Calculated properties

antifluorite Rb2O (Fm-3m, no. 225) / r2SCAN+rVV10 / E_above_hull: 0.0 meV atom⁻¹ / cohesion energy: 2.63 eV atom⁻¹ / ρ: 4.14 g/cm³ [experiment: cohesive energy = 2.56 eV per atom (atomization enthalpy at 298 K, from measured heats, thermochemical cycle), density = 4 g/cm³]
Y2MgNiO6 (R-3, no. 148) / r2SCAN+U / atomic volume: 10.6 Å³ per atom
Zr3IrC (Cmcm, no. 63) / r2SCAN / electric field gradient (EFG) V_zz at carbon nuclei: 0.24 ×10²¹ V/m² / asymmetry parameter η of the C EFG tensor: 0.90
CsTlThTe3 (P2_1/m, no. 11) / r2SCAN+rVV10 / mean Bader atomic volume of cesium: 40.2 Å^3 / mean Bader atomic volume of thallium: 32.3 Å^3 / mean Bader atomic volume of thorium: 24.3 Å^3 / mean Bader atomic volume of tellurium: 50.3 Å^3
C3H5KN4O3S (P2_1/c, no. 14) / r2SCAN+rVV10 shifted to the HSE06 gap / n_∞: 1.61 / optical permittivity ε_opt: 2.59 / real part of the complex refractive index at 589 nm: 1.62 / static electronic birefringence: 0.116 / birefringence (λ = 589 nm): 0.122 / V_d: 60
Cs2Pb(NO3)2Cl2 (I4_1/amd, no. 141) / r2SCAN shifted to the HSE06 gap / ordinary refractive index at 589 nm: 1.84 / n_c(589 nm): 1.80
SrIrPdAl5 (Imm2, no. 44) / r2SCAN / E_f: -0.70 eV atom⁻¹
TlNp2Br8 (P-1, no. 2) / r2SCAN+rVV10 / atomic volume: 29.9 Å³ per atom
AuSnPSe3 (P-1) / r2SCAN+rVV10 / E_above_hull: 133 meV atom⁻¹ / cohesion energy: 3.30 eV atom⁻¹ / ρ: 6.04 g/cm³ / E_form (SOC): -0.140 eV atom⁻¹
C10H13Cl2N3O4 (P-1) / r2SCAN+rVV10 / closest C–Cl contact distance: 1.73 Å
Hf2NiPdCu2Ga2 (P-4m2, no. 115) / r2SCAN / reflectivity at 450 nm: 41 % / reflectivity at 550 nm: 44 % / reflectivity at 633 nm: 49 % / reflectivity at 650 nm: 51 %
PdAgZn4 (C2/m) / r2SCAN / reflectivity at 450 nm: 54 % / reflectivity at 550 nm: 70 % / reflectivity at 633 nm: 77 % / reflectivity at 650 nm: 78 %
Ce2Zn17 (R-3m, no. 166) / r2SCAN / magnetization M: 0.00 Bohr magnetons per atom
Sr3PbNiO6 (R-3c, no. 167) / r2SCAN+U / Ni-site μ_spin magnitude (incl. SOC): 1.66 μB
C17H14BrNO4 (P-1, no. 2) / r2SCAN+rVV10 shifted to the HSE06 gap / photon energy at which the direct absorption coefficient reaches 1 μm⁻¹: 3.93 eV / calculated energy difference ΔE (absorption onset minus band gap): 0.02 eV / photon energy at which the direct absorption coefficient reaches 10 μm⁻¹: 4.03 eV / direct contribution to the absorption coefficient at 589 nm: 0.00 per μm / limiting efficiency of a 0.5-micrometre-thick solar cell based on the direct absorption spectrum: 0.1 %
Na3La3SnS8 (R-3m, no. 166) / r2SCAN+rVV10 / S 3p electron count per atom (filled states): 4.8 / occupied S 3p band centre relative to the VBM: -1.15 eV
Pd2CuAl (P4/mmm, no. 123) / r2SCAN / E_f: -0.62 eV atom⁻¹
Cs2Rb2HgSb2 (R-3m) / r2SCAN+rVV10 shifted to the HSE06 gap / n_∞: 2.40 / optical permittivity ε_opt: 5.78 / real part of the complex refractive index at 589 nm: 3.20 / static electronic birefringence: 0.633 / birefringence (λ = 589 nm): 1.396 / photon energy at which the direct absorption coefficient reaches 1 μm⁻¹: 2.03 eV
Na2Mn3O7 (P-1, no. 2) / r2SCAN+U shifted to the HSE06 gap / index of refraction at 34° to the a-axis for a wavelength of 589 nm: 2.03 / n (λ = 589 nm, E at 55° to b): 2.36 / refractive index n for 589 nm light polarised at 14° to the c axis: 2.36
Rh3Bi12Cl2 (Fddd) / r2SCAN+rVV10 / mean Bader atomic volume of rhodium: 19.9 Å^3 / mean Bader atomic volume of bismuth: 29.7 Å^3 / mean Bader atomic volume of chlorine: 30.2 Å^3
VOF2 (P1, no. 1) / r2SCAN+U / hydrostatic pressure coefficient of the energy gap: -42.0 meV/GPa / calculated band-gap deformation potential dE_g/d ln V: 1.02 eV / calculated volume deformation potential of the minimum direct band gap: 0.95 eV / fractional change in magnetic moment per fractional change in volume: 0.03 / bulk modulus: 24.3 GPa
Pt3B (Imm2) / r2SCAN / bare plasma frequency ω_pl: 6.17 eV / square root of the mean-square Fermi velocity: 6.95 ×10⁵ m/s / product of resistivity and mean free path: 9.31 ×10⁻¹⁶ Ω m² / ω_p,min: 5.73 eV / maximum plasma energy ħω_p: 6.58 eV / product of resistivity and electron mean free path along the most favourable axis: 8.15 ×10⁻¹⁶ Ω m²
CuI (P-3m1, no. 164) / r2SCAN+rVV10 / electric field gradient (EFG) V_zz at copper nuclei: 0.098 ×10²¹ V/m² / asymmetry parameter η of the Cu EFG tensor: 0.00 / size of the Cu NMR quadrupolar coupling C_Q: 0.520 MHz / position of the highest-frequency peak in the copper NQR spectrum: 0.260 MHz / electric field gradient (EFG) V_zz at iodine nuclei: 19.3 ×10²¹ V/m² / asymmetry parameter η of the I EFG tensor: 0.00
Ni4Pd2Pt (Cmmm, no. 65) / r2SCAN / resistivity–mean free path product along the worst axis: 13.6 ×10⁻¹⁶ Ω m² / current spin polarization: 36 %